Calculated properties

With r²SCAN, we obtain for the C-H pair (C off-centre on a vacant Ni site and interstitial H) in NiSi (space group Pnma, #62) (MnP-type structure, 96-site supercell, separation 2.57 Å, 1 shared host neighbour, C with 4 Si and 1 Ni neighbours, H with 2 Ni and 2 Si neighbours) a minimum H-Ni distance of 1.75 Å.